DFT results

amorphous ZrO$_2$ film on amorphous Al$_2$O$_3$, Zr atom (bonded to 1 H at 1.97 Å and 6 O at 2.04 to 2.25 Å; bonded to the added H; 2.9 Å into the amorphous ZrO2 from the interface) at interstitial H (charge -1; 2.0 Å into the amorphous ZrO2 from the interface) in a stack; PBEsol ΔSCF on HSE06 geometries (remark: atoms' shifts narrowly missed their lab check; one small model of the interface); Zr 3d XPS peak shift toward higher binding energy from the average position inside the amorphous ZrO$_2$ before the defect is introduced -0.48 eV; initial-state contribution to the Zr 3d core-level shift relative to the mean line position inside defect-free amorphous ZrO$_2$ -0.45 eV; screening contribution to the Zr 3d binding-energy shift with respect to the average inside the a-ZrO$_2$ without the defect -0.03 eV